DFT results

## NaBaTa2O6 (C2/m), S substituting for O (site 2 of 2), 1 in 18
PBEsol results
N(E) within ~0.4 eV of EF: 0.174 states/eV per atom